DFT results

Calculations on MgCdZnS3 (R3m) with optB88-vdW yield a CBM effective mass of 0.18 m_0.

Calculations on In2WO6 (P-31m) with r2SCAN (remark: doubtful) yield a CBM effective mass of 0.86 m_0.

Calculations on YInSe3 (yttrium indium selenide) (P21/m) with PBEsol yield a CBM effective mass of 0.22 m_0.

Calculations on SrZrO2Te (P4mm) with TASK yield a CBM effective mass of 0.43 m_0.

With rVV10, we obtain for In2SnF4 (indium tin fluoride) (I4/mmm) a CBM effective mass of 0.32 m_0.

With mTASK, we obtain for RbCsSc2Te4 (P-6m2) a CBM effective mass of 0.78 m_0.

With TASK, we obtain for Mg2HgZn3Se6 (magnesium mercury zinc selenide) (P3m1) a CBM effective mass of 0.20 m_0.

With MGGAC, we obtain for BaSr2In4O9 (R32) a CBM effective mass of 0.33 m_0.